We ran DFT (r2SCAN) on Al3 Sc1 [Pm-3m] (Cu3Au-type (L1_2), tensile loading in the [211] direction, zero transverse and shear stresses) and found that its distance between the Al-Sc neighbours that the load stretches most (at 12.5% tensile strain) is 3.153 Å and its distance between the Al-Sc neighbours that the load stretches most (at 15% tensile strain) is 3.207 Å.